DFT results

## luzonite-type Ga3AlAs4, chromium at the aluminum position (Cr_Al), an ordered alloy
DD-RSH-CAM results
nearest-neighbour distance d_NN of Cr (neighbour: As), charge +1: 2.47 Å
magnitude of the Cr displacement from its lattice site for defect charge +1: 0.02 Å
nearest-neighbour distance d_NN of Cr (neighbour: As), charge 0: 2.48 Å
magnitude of the Cr displacement from its lattice site for defect charge 0: 0.14 Å
nearest-neighbour distance d_NN of Cr (neighbour: As), charge -1: 2.52 Å
magnitude of the Cr displacement from its lattice site for defect charge -1: 0.00 Å